Calculated properties

Crystal  System  Method  Remark  Quadrupole coupling C_Q of ⁶⁷Zn [MHz]
amorphous InGaZnO4 of low density (5.53 g/cm³)  Zn atom (bonded to 3 O and 1 H; to 4 O without the defect; 1.71 Å from the defect) at interstitial H (charge -1; as H on metal; nearest metals Zn at 1.6 Å, Zn at 1.7 Å, Zn at 2.5 Å, Zn at 2.9 Å and Zn at 3.1 Å)  HSE06 on r²SCAN geometries  such values missed their lab check; a learned potential made the glass; usually not the lowest form at this charge; includes a lasting rearrangement of the glass  14.3